Q: What does PET-MAD-S 1.6 (machine-learned potential) give for Cu3TaS2Te2 (Cmm2)?
A: The cell volume per atom is 23.6 Å³/atom.